First-principles data

With rVV10, we obtain for a 2D sheet of SnBiSbTe4 (R-3m) (2 layers) a theoretical min. direct gap of 0.388 eV.
Calculations on the (11-20) face of HfWN2 (P-6m2) (4.4 Å film) with DFT (PBE) yield a DOS near EF (about ±0.2 eV) of 0.811 states/eV per atom.
With r2SCAN+SOC, we obtain for a 2D sheet of MoReS4 (Pm) (1 layer) (remark: doubtful: it includes the strain energy of another functional's geometry) a ΔEf of -0.66 eV per atom.
With DFT-LDA, we obtain for the (1 1 0) face of MoCu2Al (P4/mmm) (5.9 Å film) a DOS near EF (about ±0.2 eV) of 0.684 states/eV per atom.